First-principles data

Ag4As3SbSe8 (No. 166) | PET-OMat-S (machine-learned potential) (remark: doubtful: the cell and its end members may not have kept one structure) | mixing energy relative to SbAgSe2 and AsAgSe2 in the R-3m structure: 5.842 meV atom⁻¹